Compound; Symmetry; System; Functional; Mean electron mass [m_e]
M'-LuTaO4; P2/c; -1% uniaxial strain along [010]; DFT-PBEsol; 1.86